Calculated properties

crystal, symmetry, case, functional, remark, result, observed
HfTi2O6, Pbcn, (110) surface, r2SCAN meta-GGA, -, surface energy per unit area 1.12 J m⁻², -
AlGaSe3, Cc, -, r2SCAN+rVV10, -, "calculated smallest direct band-gap energy Eg,dir 2.01 eV", -
Ga3GeO6, Ia-3, -, "r2SCAN, for the best-conducting or the mean polarisation", -, Epl of the lowest plasmon mode (best-conducting or average polarization) 0.89 eV, -
Al4C4Hf, P-3m1, temperature: 300, "Boltzmann equation in PET-MAD, on a structure that the potential relaxed and DFT didn't", without scattering by electrons, "average lattice thermal conductivity at 300 K from the Boltzmann transport equation with a machine-learned potential 24.13 W/mK; MLIP-BTE lattice thermal conductivity κL in the best-conducting direction at 300 K 32.45 W/mK; smallest eigenvalue of κ_lat (ML potential, phonon BTE, T = 300 K) 7.50 W/mK; κph anisotropy ratio (max/min, 300 K, MLFF + BTE) 4.32; average isotopically pure lattice thermal conductivity at 300 K (BTE, machine-learning potential) 24.34 W/mK; 300 K lattice thermal conductivity (LTC) along a from the Peierls–Boltzmann equation using a machine-learned potential 32.45 W/mK", -
ErLuO2(O2), Cm, temperature: 300, r2SCAN meta-GGA, -, "lattice thermal conductivity along the most conductive direction at 300 K (BTE, r2SCAN) 21.06 W/mK; average lattice thermal conductivity κL at 300 K without isotope scattering (Boltzmann transport equation, r2SCAN) 19.56 W/mK; 4-phonon to total scattering rate ratio for heat-carrying modes (phonon BTE, r2SCAN, 300 K) 3.0 %; Λ at κ_cum/κL = 0.5 (r2SCAN phonon BTE, 300 K) 64.0 nm; lattice thermal conductivity κa at 300 K from r2SCAN BTE calculations 20.91 W/mK; κ_lat,b (300 K, BTE, r2SCAN) 20.32 W/mK", -
Ac2CuO4, I4/mmm, -, r2SCAN+U, -, modulus of elasticity in shear 72 GPa; tensile modulus 186 GPa, -
HfSnGeS4, Pnma, carriers: electrons, "HSE06 with spin-orbit coupling where it matters, over all directions", -, CBM effective mass 0.68 mₑ, -
OsRuW, Ama2, (010) slab, r2SCAN meta-GGA, -, WF 4.62 eV, -
Hg3In2, I-43d, -, DFT (PBEsol), -, ρ_calc 10.40 g/cm³; energy relative to competing phases 88 meV/atom; electronic DOS g(EF) 0.45 per eV per atom, -
Bi2Ir, P21/c, -, r2SCAN meta-GGA, -, volume 25.1 Å^3/atom, -
B8 MgTe, -, -, r2SCAN meta-GGA, -, ρ_calc 4.79 g/cm³; energy relative to competing phases 58 meV/atom; cohesive energy Ec 2.99 eV per atom, "MgTe (phase not stated): cohesive energy 2.86 eV per atom (heats of formation); MgTe (wurtzite, P63mc): density 3.85 g/cm³"
GaN5Th3, P4/ncc, -, r2SCANh, -, static dielectric constant 53.3, -
Al5O12Sc3, R3, -, HSE06 hybrid DFT, -, volume 9.5 Å^3/atom, -
H3Hf3N, R3m, -, r2SCAN meta-GGA, -, B0 183 GPa, -
CoN2P, Fdd2, -, r2SCAN meta-GGA, -, modulus of elasticity in shear 100 GPa; tensile modulus 262 GPa, -
Rb2AgAu2, Immm, -, "r2SCAN+rVV10, from the optical spectrum", -, free-carrier plasma frequency ωp 4.24 eV, -